DFT results

According to rev-vdW-DF2, C* on Ir(100) (1.7 C atoms/nm², most stable site) (remark: this method missed its lab check on pure metals; the real surface reconstructs, unlike this one) has an adsorption energy (C taken from gaseous CH4 minus 2 H2, negative if exothermic) of 0.90 eV.
According to RPBE-D3//r²SCAN+rVV10, AlCl₃ at the clean hexagonal La₂O₃(0001) surface (adsorbed as the whole molecule, 0.83 per square nanometre) (remark: not checked against measurements) has an adsorption energy (against half a free Al2Cl6 molecule) of -2.35 eV.